Simulation summary

Calculations on a silicon vacancy in alpha-quartz SiO2 [P3221] (total spin moment of 1 μB in the -1 charge state and 0 μB in the -2 charge state, with a metastable structure in the -2 charge state) with DD-r2SCAN (remark: one charge is never the lowest (negative U)) yield a mass-weighted atomic displacement between the relaxed -1 and -2 charge states of 10.62 amu^½ Å and a maximum ionic displacement between the -1 and -2 charge states of 1.15 Å.

Calculations on a substitutional fluorine impurity at the oxygen site in HfO2 [Pca21] (3-fold Hf-coordinated O site, mean distance 2.10 Å, total magnetic moment 1 μB for q = 0 and 0 μB for q = -1, metastable configuration for q = 0) with DD-r2SCAN (remark: one charge is never the lowest (negative U)) yield a mass-weighted atomic displacement between the relaxed 0 and -1 charge states of 5.62 amu^½ Å and a maximum ionic displacement between the 0 and -1 charge states of 0.45 Å.

With HSE06, we obtain for a nitrogen vacancy in β-Si3N4 (3-fold Si-coordinated N site, mean distance 1.74 Å, total magnetic moment 0 μB for q = -1 and 1 μB for q = -2, metastable configuration for q = -2) a mass-weighted atomic displacement between the relaxed -1 and -2 charge states of 1.27 amu^½ Å and a maximum ionic displacement between the -1 and -2 charge states of 0.17 Å.

With HSE06, we obtain for a complex of substitutional boron and substitutional indium in Si (net spin moment: 1 μB for charge -1, 0 μB for charge -2) (remark: the pair isn't bound at some charges) a mass-weighted atomic displacement between the relaxed -1 and -2 charge states of 1.40 amu^½ Å and a maximum ionic displacement between the -1 and -2 charge states of 0.09 Å.

With r2SCAN, we obtain for the iridium interstitial in GaN (net spin moment: 1 μB for charge +2, 0 μB for charge +1) (remark: one charge is never the lowest (negative U)) a mass-weighted atomic displacement between the relaxed +2 and +1 charge states of 1.52 amu^½ Å and a maximum ionic displacement between the +2 and +1 charge states of 0.10 Å.